When an O atom (bonded to 1 Ga and 2 Zn; 3.16 Å from the defect) at an O vacancy with one H 2.1 Å away (charge -1; as H on metal; the missing O was bonded to 1 Ga and 3 Zn; the metals nearest to the vacant site are Ga at 1.5 Å, Zn at 1.7 Å, Zn at 1.8 Å, Zn at 2.0 Å and Zn at 3.3 Å) in non-crystalline In–Ga–Zn oxide with [In]:[Ga]:[Zn] = 1:1:2 is calculated with r2SCAN (remark: not checked against measurements; a learned potential made the glass; it may ionize in a larger cell; metals trap two of the electrons, and in HSE06 such forms are almost never as stable as charge +1; without the cell's charged background, about 0.2 eV higher per unit of positive charge; with the core hole its sign may differ), the initial-state O 1s binding-energy shift (relative to its element's mean in the defect-free film) is -0.13 eV and the initial-state O 1s binding-energy shift (relative to the same atom without the defect) is -0.06 eV.
When the reaction O-AlMe(OiPr)* + OH → O-AlMe(OCMe2)* + H2O (hydrogen abstraction by a radical; following O-H* + AlMe2(OiPr) → O-AlMe(OiPr)* + CH4; the grafted Al is bonded to one O and one OH of the surface) on α-cristobalite SiO2(101) with a single-silanol density of 4.9 nm⁻² (1.63 nm² cell) is calculated with RPBE//r2SCAN+rVV10 (remark: not checked against measurements; no saddle was found), the overall barrier (largest rise from any state to a later one, desorption included) is 0.36 eV.
When the point defect Be_i in Si (elemental silicon) (charge +1, spin 1/2, about D3d symmetry, nucleus: Si with 4 Si at 2.35 to 2.36 Å, 5.24 Å from the atom with the most spin, mean of 12 alike) is calculated with HSE06 (remark: the isotropic part lacks core polarization), the isotropic ²⁹Si hyperfine coupling a is -4.53 MHz and the axial ²⁹Si hyperfine coupling b (A∥ = a + 2b) is -0.64 MHz.
We ran HSE06-D3(BJ)//r2SCAN+rVV10 on the ligand transfer F* + BCl3 → Cl* + BFCl2, which hands Cl to a top Al atom (originally bonded to 2 O and 2 F) on fluorinated α-Al2O3(0001), with 10.2 F per nm² (1.37 nm² cell) (remark: not checked against measurements; the starting site has a lower form) and found that its energy of the most strongly bound state found (relative to the separated reactants) is -0.88 eV and its reaction energy (from the most strongly bound state found to the separated products) is 0.42 eV.
When the point defect Si_Zr in hexagonal ZrB2 (zirconium boride) [P6/mmm] (rich limits set by the pure elements or spontaneous vacancies, ignoring other compounds) is calculated with r2SCAN (remark: not checked against measurements; may not be converged with the cell's size), the solution energy (Zr-rich, Si from bulk Si) is 6.35 eV and the solution energy (B-rich, Si from bulk Si) is 3.15 eV.
When CF4 on bare h-La2O3(0001) (coverage 0.83 per nm², intact) is calculated with RPBE-D3//r2SCAN+rVV10 (remark: not checked against measurements), the adsorption energy (negative if bound) is -0.12 eV.
When a Si vacancy with added 3 H near the interface of SiO2 on the polar faces of 4H-SiC (0.7 Å into the 4H-SiC from interface 1, the Si face, (0001), of 4H-SiC against SiO2) is calculated with HSE06 (remark: one site in one model; this method missed its lab check), the transition level above valence band of 4H-SiC (0/-1) is 1.62 eV.
We ran r2SCAN on HSE06 geometries on interstitial Rh in 4H-SiC [P63mc] (4H polytype, charge +1, spin 1, about C3v symmetry, nucleus: C with 4 Si at 1.87 to 1.99 Å and 1 Rh at 2.32 Å, 2.32 Å from the atom with the most spin, mean of 3 alike) (remark: the ground state is unsure) and found that its net spin on the atom (in its Voronoi cell) is 0.091 electrons.
We ran PBEsol on Pca2₁ HfO2 with 6.25% Nd on cation sites, compensated by vacancies on 1.56% of O sites ((001) film at 0% biaxial strain, one quasi-random Hf30Nd2O63 cell, uniform polarization reversal with the polar and spacer layers swapping roles) (remark: the same calculation in r2SCAN+rVV10 missed its lab check; real films switch at far lower fields) and found that its intrinsic coercive field from the path's steepest slope (forward) is 16.2 MV/cm and its intrinsic coercive field from the path's steepest slope (backward) is 9.8 MV/cm.
We ran r2SCAN on r2SCAN+rVV10 geometries on a free-standing (100) slab of polar orthorhombic (Pca21) Hf0.5Zr0.5O2 with 6 cation layers (polar axis c, Hf and Zr in alternate planes, 1×2 cell, bare, doped with 2 Sm for Hf and 1 O vacancy per 51 Å² cell, dopants in the second cation layer at the face with the lower vacuum level before doping) (remark: not checked against measurements) and found that its solution energy (taking up bixbyite Sm2O3 and giving off monoclinic HfO2) is 0.671 eV per Sm and its change on doping in the vacuum-level step (face with the higher vacuum level before doping minus face with the lower vacuum level before doping) is 0.53 eV.
When the reactant complex (RC) of the oxidative addition MoI4(g) + Si2H6(g) → Mo(SiH3)2I4(g) (triplet) is calculated with PBE0-D3(BJ)//ωB97X-D3(BJ) (remark: not checked against measurements), the enthalpy at 298 K relative to the separated reactants is -13.3 kJ/mol.
When substitutional N on the O site in amorphous Ga-Zn-O (Ga:Zn = 1:2) (at an O site originally bonded to Ga at 1.85 Å, Zn at 2.01 Å, Zn at 2.01 Å, Zn at 2.10 Å) is calculated with DD-PBE0 (remark: a learned potential made the glass; not checked against measurements, and a related check on crystals missed; one site in one model; may include the glass's own relaxation), the transition level below conduction band (+1/-1) is 2.13 eV and the transition level above valence band (+1/-1) is 1.87 eV.